InGaZnO<sub>4</sub> in the amorphous phase, O atom (neighbours Ga at 1.83 Å (which has 4 O), Zn at 1.98 Å (5 O), In at 2.04 Å (5 O)), quenched structure 3, no defects, broadening of 1 eV, energy axis shifted so the ZnO peak matches experiment by LAK with a full core hole on r2SCAN geometries (remark: such values missed their lab check; a learned potential made the glass) → O K-edge XANES peak energy (peak 5 of 5) 546.5 eV
non-crystalline In–Ga–Zn oxide with [In]:[Ga]:[Zn] = 2:1:2, O atom (of a hydroxyl; neighbours Zn at 2.11 Å (which has 4 O), In at 2.28 Å (5 O), In at 2.48 Å (5 O); H at 0.982 Å; 0.98 Å from the defect) at interstitial H (charge +1; as a hydroxyl; nearest metals In at 2.5 Å, Zn at 2.7 Å, In at 2.8 Å, Ga at 2.9 Å and In at 3.1 Å), 1 eV broadening, energies calibrated against the measured ZnO peak by LAK with a full core hole on r2SCAN geometries (remark: such values missed their lab check; a learned potential made the glass) → O K-edge XANES peak energy (peak 5 of 5) 547.1 eV